DFT results

Within r2SCAN+rVV10 with HSE06 band edges, an I(Te) center in 2H-molybdenum(IV) telluride [P63/mmc, No. 194] (at the chemical potential limit most favorable to the defect) is found to have a formation energy with Fermi level at valence band top (charge +1) of 0.94 eV, a formation energy with Fermi level at valence band top (charge 0) of 1.90 eV and a formation energy with Fermi level at valence band top (charge -1) of 3.48 eV. Within r2SCAN+rVV10 with HSE06 band edges, a P(In) center in ordered In0.875Ga0.125P [F-43m, No. 216] (Wyckoff position 4a at (0, 0, 0), chemical potentials most favourable to the defect) (remark: further charges may be stable) is found to have a formation energy with Fermi level at valence band top (charge +2) of -0.21 eV, a formation energy with Fermi level at valence band top (charge +1) of 0.70 eV and a formation energy with Fermi level at valence band top (charge 0) of 1.86 eV. Within r2SCAN+rVV10 with HSE06 band edges, a Cd(Cu) center in stannite Cu2CdSnTe4 (at the chemical potential limit most favorable to the defect) is found to have a formation energy with Fermi level at valence band top (charge +1) of 0.05 eV and a formation energy with Fermi level at valence band top (charge 0) of 0.74 eV. Within r2SCAN with HSE06 band edges, a V(Sb) center in Bi2CuSbO6 [P21/c, No. 14] (at the chemical potential limit most favorable to the defect) (remark: further charges may be stable) is found to have a formation energy with Fermi level at valence band top (charge -4) of 5.84 eV and a formation energy with Fermi level at valence band top (charge -5) of 7.38 eV. A Sb(Al) center in Al7BN8 [Cm, No. 8] (4b (0.34 0.24 0.17), allowed μi giving the lowest defect E_form) was studied in r2SCAN with HSE06 band edges, where its formation energy with Fermi level at valence band top (charge +2) equals -1.32 eV, its formation energy with Fermi level at valence band top (charge +1) equals 1.45 eV, its formation energy with Fermi level at valence band top (charge 0) equals 4.42 eV, its formation energy with Fermi level at valence band top (charge -1) equals 9.16 eV, its formation energy with Fermi level at valence band top (charge -2) equals 13.51 eV and its formation energy with Fermi level at valence band top (charge -3) equals 19.00 eV. A N(S) center in AgCuAl2S4 [I-42m, No. 121] (at the chemical potential limit most favorable to the defect) was studied in r2SCAN with HSE06 band edges (remark: further charges may be stable), where its formation energy with Fermi level at valence band top (charge 0) equals 2.09 eV and its formation energy with Fermi level at valence band top (charge -1) equals 2.98 eV. Within r2SCAN with HSE06 band edges, a V(Si) center in ordered MgSiAs1.5P0.5 [C2, No. 5] (at the chemical potential limit most favorable to the defect) (remark: further charges may be stable) is found to have a formation energy with Fermi level at valence band top (charge +2) of 1.23 eV, a formation energy with Fermi level at valence band top (charge +1) of 1.76 eV, a formation energy with Fermi level at valence band top (charge 0) of 2.36 eV, a formation energy with Fermi level at valence band top (charge -1) of 4.04 eV, a formation energy with Fermi level at valence band top (charge -2) of 5.64 eV and a formation energy with Fermi level at valence band top (charge -3) of 7.44 eV. A V(As) center in Sr3As4 [Fdd2, No. 43] (16b (0.09 0.33 0.48), allowed μi giving the lowest defect E_form) was studied in r2SCAN+rVV10 with HSE06 band edges (remark: further charges may be stable), where its formation energy with Fermi level at valence band top (charge +1) equals 0.50 eV and its formation energy with Fermi level at valence band top (charge 0) equals 1.62 eV.